DFT results

Mg4SeTe3 (space group Cm) by PET-OMAD-S (machine-learned potential) → volume 31.4 Å³ per atom
Al2MoO6 (space group P42/mnm) by DFT (r2SCAN) → volume 9.6 Å³ per atom